Calculated properties

Q: What does hybrid DFT (HSE06) give for CoSn [C2/m]?
A: The formation energy per atom is 0.23 eV/atom.
In the lab, CoSn (P6/mmm) shows a formation enthalpy of -7 kcal/mol (298 K).

Task: estimate the PET-OMat-S (machine-learned potential) result for Nb4TiC5 [R-3m].
Answer: formation energy per atom -0.60 eV/atom

Q: What does DFT-PBEsol give for AlFe<sub>3</sub>Mo<sub>2</sub> [P4/mmm]?
A: The formation energy per atom is -0.08 eV/atom.

Task: estimate the DFT-PBEsol result for F<sub>6</sub>NaSb [Fm-3m].
Answer: formation energy per atom -2.54 eV/atom
In the lab, F6NaSb (Fm-3m) shows a formation enthalpy of -2060 kJ/mol (298 K).

Q: What does MACE-MPA-0 (machine-learned potential) give for Ruddlesden–Popper Sr3Ti2O7 [I4/mmm]?
A: The formation energy per atom is -3.24 eV/atom.

Q: What does DFT (r2SCAN) give for AsLa<sub>4</sub>P<sub>2</sub>Se [P2/m]?
A: The formation energy per atom is -2.00 eV/atom.

Q: What does DFT-PBEsol give for BaCeMn<sub>2</sub>O<sub>6</sub> [P4/mmm]?
A: The formation energy per atom is -2.50 eV/atom.

Q: What does r2SCAN+SOC give for K<sub>2</sub>PRb [P4/mmm] (ordered, space group P4/mmm, 67% unlike pairs) (remark: doubtful: it includes the strain energy of another functional's geometry)?
A: The formation energy per atom is -0.07 eV/atom.

Task: estimate the OFR2 result for Fe<sub>2</sub>V [I4/mmm] (remark: doubtful).
Answer: formation energy per atom -0.15 eV/atom

Task: estimate the DFT-PBEsol result for As<sub>3</sub>MnPt<sub>4</sub>Y<sub>2</sub> [P-4m2].
Answer: formation energy per atom -0.76 eV/atom

Task: estimate the DFT (r2SCAN) result for BaIn<sub>6</sub>Zn [P4/mmm].
Answer: formation energy per atom -0.32 eV/atom

Task: estimate the SevenNet-0 (machine-learned potential) result for Co<sub>4</sub>MnNi [P2/m].
Answer: formation energy per atom 0.04 eV/atom

Q: What does hybrid DFT (HSE06) give for ordered PbS<sub>0.5</sub>Se<sub>0.25</sub>Te<sub>0.25</sub> [R3m] (remark: doubtful: it includes the strain energy of another functional's geometry)?
A: The formation energy per atom is -0.53 eV/atom.

Task: estimate the DFT (r2SCAN) result for CsHgNO3Cl2 [P63/mmc].
Answer: formation energy per atom -0.97 eV/atom

Task: estimate the DFT (r2SCAN) result for BiCuIn<sub>2</sub> [R3m].
Answer: formation energy per atom 0.08 eV/atom

Q: What does hybrid DFT (HSE06) give for BaGe<sub>2</sub> [P-3m1] (remark: doubtful: it includes the strain energy of another functional's geometry)?
A: The formation energy per atom is -0.55 eV/atom.

Q: What does PBEsol+D3(BJ) give for GeN<sub>2</sub>Zn [R3m]?
A: The formation energy per atom is -0.17 eV/atom.

Q: What does PET-MAD-S 1.6 (machine-learned potential) give for WHfS2Te2 [P-3m1] (remark: doubtful: it includes the strain energy of another functional's geometry)?
A: The formation energy per atom is -0.64 eV/atom.

Q: What does PET-OMat-S (machine-learned potential) give for Cd<sub>2</sub>HgPbSe<sub>4</sub> [Ama2]?
A: The formation energy per atom is -0.44 eV/atom.

Task: estimate the SevenNet-l3i5+D3(BJ) (machine-learned potential) result for I<sub>6</sub>MgNaSb [P312].
Answer: formation energy per atom -1.05 eV/atom

Task: estimate the MS-B86bl result for NbSe<sub>4</sub>Te<sub>2</sub>V<sub>2</sub> [P3m1] (spin-polarized, FM) (remark: doubtful: it includes the strain energy of another functional's geometry).
Answer: formation energy per atom -0.57 eV/atom

Task: estimate the MACE-MPA-0 (machine-learned potential) result for BiLaO<sub>3</sub> [P-3m1].
Answer: formation energy per atom -2.48 eV/atom

Task: estimate the hybrid DFT (HSE06) result for SrTaSb2 [R-3m] (remark: doubtful: it includes the strain energy of another functional's geometry).
Answer: formation energy per atom -0.39 eV/atom

Q: What does MACE-MPA-0 (machine-learned potential) give for Cu<sub>8</sub>Ga [I4/mmm]?
A: The formation energy per atom is -0.05 eV/atom.